[HSE] diamond-cubic Ge in Fd-3m, S on Ge's site next to Si on Ge's site, at the measured lattice, charge +1, spin 1/2, about Cs symmetry, nucleus: Ge with 4 Ge at 2.44 to 2.45 Å, 6.09 Å from the atom with the most spin, mean of 2 alike (remark: the isotropic part lacks core polarization): a_iso(⁷³Ge) = -11.6 MHz, b(⁷³Ge) (hyperfine tensor with A∥ = a + 2b) = -1.13 MHz
[HSE] zinc-blende SiGe in F-43m, Se on Si's site, an ordered alloy, charge +1, spin 1/2, about Td symmetry, nucleus: Ge with 4 Si at 2.40 Å, 3.78 Å from the atom with the most spin, mean of 12 alike (remark: the isotropic part lacks core polarization): a_iso(⁷³Ge) = -6.94 MHz, b(⁷³Ge) (hyperfine tensor with A∥ = a + 2b) = -0.30 MHz
[HSE] alpha-quartz GeO2 in P3_121, Al replacing Ge adjacent to Y replacing Ge, charge -1, spin 1/2, about C1 symmetry, nucleus: Ge with 4 O at 1.72 to 1.75 Å, 3.09 Å from the atom with the most spin (remark: the isotropic part lacks core polarization): a_iso(⁷³Ge) = 0.50 MHz, b(⁷³Ge) (hyperfine tensor with A∥ = a + 2b) = -0.07 MHz